breaking of the W-O bond in a cluster model of WO3, WO2(OH)-OWO2OH, on reaction with OH⁻ in the aqueous phase, 1 extra explicit H2O, etchant concentration 1 mol/L, hydrolytic mechanism / ωB97M-V/C-PCM//B3LYP-D4 (remark: this method missed its lab check; the change with temperature is unreliable; the metal has fewer neighbors than in many solids, so may react far more easily than its film; the metal may hold too few waters; with so few waters the barrier may be far off; ωB97M-V's barriers on metals are below measured ones; forms with a further bridge, which can be much lower, were left out) / log10 of the Eyring rate per bond in s⁻¹ (80 °C, 1 mol/L of etchant): 7.5